rock-salt CSi by MACE-MPA-0 (machine-learned potential) → energy relative to the P3m1 phase 766.0 meV/atom